Simulation summary

## aqueous conversion of [Sb(C2H3O2)2(OH)(H2O)] (seesaw, singlet, ligand bound by 2 carboxyl O) to [Sb(C2H3O2)2(OH)] (square pyramidal, singlet, ligand bound by 4 carboxyl O), balanced by liquid water; ligand, in any protonation state: acetate
ωB97M-V/SMD//B3LYP-D4 with 12 explicit outer waters and a learned potential's vibrations results
remark: not checked against measurements; unsure by about 10 kJ/mol
ΔG°(25 °C): 2.0 kJ/mol

## aqueous conversion of [Zr(C3H2O4)(OH)(H2O)4]⁺ (distorted pentagonal bipyramidal, singlet, ligand bound by 2 carboxyl O) to [Zr(C3H2O4)(OH)(H2O)3]⁺ (octahedral, singlet, ligand bound by 2 carboxyl O), balanced by liquid water; ligand, in any protonation state: malonate
PBE0-D3(BJ)/SMD//B3LYP-D4 with no outer waters results
remark: not checked against measurements
ΔG°(25 °C): 5.3 kJ/mol

## aqueous conversion of [Ba(HO2)(OH)(H2O)5] (capped trigonal prismatic, singlet, ligand bound by 1 OH, protonated at coordinated O) to [Ba(HO2)(OH)(H2O)4] (capped trigonal prismatic, singlet, ligand bound by 1 O and 1 OH, protonated at coordinated O), balanced by liquid water; ligand, in any protonation state: peroxide
ωB97M-V/SMD//B3LYP-D4 with 12 explicit outer waters and a learned potential's vibrations results
remark: not checked against measurements; unsure by about 10 kJ/mol; a species may have a lower form
ΔG°(25 °C): 16.0 kJ/mol

## aqueous conversion of [Ce(C2H4NO2)2(OH)(H2O)3] (dodecahedral, doublet, ligand bound by 2 amine N and 2 carboxyl O) to [Ce(C2H4NO2)2(OH)(H2O)3] (pentagonal bipyramidal, doublet, ligand bound by 1 amine N and 2 carboxyl O), ligand, in any protonation state: glycinate
r²SCAN-D4/SMD//B3LYP-D4 with no outer waters results
remark: not checked against measurements; Ce's f orbital was held fixed, which can move it by several kJ/mol
ΔG°(25 °C): -2.7 kJ/mol

## aqueous conversion of [Ce(C5H7NO4)(H2O)5]⁺ (square antiprismatic, doublet, ligand bound by 1 amine N and 2 carboxyl O) to [Ce(C5H7NO4)(H2O)6]⁺ (tricapped trigonal prismatic, doublet, ligand bound by 1 amine N and 2 carboxyl O), balanced by liquid water; ligand, in any protonation state: L-glutamate
ωB97M-V/SMD//B3LYP-D4 with no outer waters results
remark: not checked against measurements
ΔG°(25 °C): 4.2 kJ/mol

## aqueous conversion of [RuO2(C3H3O4)(OH)(H2O)] (trigonal bipyramidal, triplet, ligand bound by 1 carboxyl O, protonated at carboxyl O) to [RuO2(C3H3O4)(OH)(H2O)] (trigonal bipyramidal, singlet, ligand bound by 1 carboxyl O, protonated at carboxyl O), ligand, in any protonation state: malonate
r²SCAN-D4/SMD//B3LYP-D4 with no outer waters results
remark: not checked against measurements
ΔG°(25 °C): 5.5 kJ/mol

## aqueous conversion of [Mo(HPO4)(H2O)5]⁺ (octahedral, quartet, ligand bound by 1 phosphoryl O, protonated at phosphoryl O) to [Mo(HPO4)(H2O)4]⁺ (octahedral, quartet, ligand bound by 2 phosphoryl O, protonated at phosphoryl O), balanced by liquid water; ligand, in any protonation state: phosphate
ωB97M-V/SMD//B3LYP-D4 with no outer waters results
remark: not checked against measurements
ΔG°(25 °C): 10.3 kJ/mol

## aqueous conversion of [CeF3(H2O)4] (pentagonal bipyramidal, doublet) to [CeF3(H2O)3] (octahedral, doublet), mass-balanced with liquid-phase water
ωB97M-V/SMD//B3LYP-D4 with 12 explicit outer waters and a learned potential's vibrations results
remark: not checked against measurements; unsure by about 10 kJ/mol
ΔG°(25 °C): 18.0 kJ/mol

## aqueous conversion of [Fe(C6H6O7)(H2O)3] (octahedral, quintet, ligand bound by 1 alcohol OH and 2 carboxyl O, protonated at carboxyl O and coordinated alcohol O) to [Fe(C6H6O7)(H2O)4] (octahedral, quintet, ligand bound by 1 alcohol OH and 1 carboxyl O, protonated at carboxyl O and coordinated alcohol O), balanced by liquid water; ligand, in any protonation state: citrate
r²SCAN-D4/SMD//B3LYP-D4 with no outer waters results
remark: not checked against measurements
ΔG°(25 °C): 14.6 kJ/mol

## aqueous conversion of [WCl2(OH)4]²⁻ (octahedral, triplet) to [WOCl2(OH)2]²⁻ (trigonal bipyramidal, singlet), mass-balanced with liquid-phase water
LC-ωPBE-D3(BJ)/SMD//B3LYP-D4 with no outer waters results
remark: not checked against measurements
ΔG°(25 °C): 61.4 kJ/mol

## aqueous conversion of [Zn(C5H7NO4)(H2O)3] (trigonal bipyramidal, singlet, ligand bound by 1 amine N and 1 carboxyl O) to [Zn(C5H7NO4)(H2O)2] (trigonal bipyramidal, singlet, ligand bound by 1 amine N and 2 carboxyl O), balanced by liquid water; ligand, in any protonation state: L-glutamate
LC-ωPBE-D3(BJ)/SMD//B3LYP-D4 with no outer waters results
remark: not checked against measurements
ΔG°(25 °C): -16.3 kJ/mol

## aqueous conversion of [Co(C4H13N3)(H2O)3]²⁺ (octahedral, quartet, ligand bound by 3 amine N) to [Co(C4H13N3)(H2O)3]²⁺ (octahedral, doublet, ligand bound by 3 amine N), ligand, in any protonation state: diethylenetriamine
ωB97M-V/SMD//B3LYP-D4 with 12 explicit outer waters and a learned potential's vibrations results
remark: not checked against measurements; unsure by about 10 kJ/mol
ΔG°(25 °C): 35.0 kJ/mol